Simulation summary

compound; symmetry; system; method; average distance between the defect B atom and 3 neighboring C atoms [Å]
C; Fd-3m; pair made of boron at a substitutional site and silicon at a substitutional site (B_C–Si_C), charge state +1, C_3v symmetry; RPBE at r²SCAN's lattice; 1.527